Computed values

1. GeSiS4 (No. 82): DFT-PBEsol incompressibility 24 GPa
2. InGa4As4Sb (No. 44): DFT (r2SCAN) (remark: without LO-TO splitting) top zone-centre optical mode 263 cm^-1
3. CoBiSe (Pmn21): PET-OMat-S (machine-learned potential) mean atomic volume 20.1 Å³ per atom
4. CaCu2Al (No. 194): PET-OMat-S (machine-learned potential) lowest zone-center optical phonon frequency (negative if imaginary) 54.20 cm^-1
5. WTi2S2Se4 (No. 8): r2SCAN+D3(BJ) lowest zone-center optical phonon frequency (negative if imaginary) 68.17 cm^-1
6. Mg3Hf4Zr2N3 (No. 2): HISS (remark: doubtful) MgZr2N–MgHf2N mixing energy (C2/m endmembers as reference) -2.300 meV per atom
7. KLiZnO2 (No. 156): MACE-MPA-0 (machine-learned potential) lowest zone-center optical phonon frequency (negative if imaginary) 103.7 cm^-1
8. Ga2AlN3 (I-4m2), at 7.5 GPa: DFT-PBEsol lowest zone-center optical phonon frequency (negative if imaginary) 175.4 cm^-1, direction-averaged lattice contribution to the thermal conductivity at 300 K 141.9 W/(m K), phonon thermal conductivity κ_ph in the plane normal to c at 300 K 160.6 W/(m K), Tr(κ_L)/3 at 300 K with zero isotopic mass variance 157.4 W/(m K)